Crystal & Case & Method & Remark & Quadrupole coupling eQVzz/h of ⁹¹Zr [MHz] & Net spin on the atom (in its Voronoi cell) [electrons] \\
\hline
monoclinic ZrO2 & Ge replacing Zr, charge -1, spin 1/2, about C1 symmetry, nucleus: Zr with 7 O at 2.04 to 2.28 Å, 3.65 Å from the atom with the most spin & PBEsol on HSE06 geometries & this charge is never the stable one & -21.3 & 0.014 \\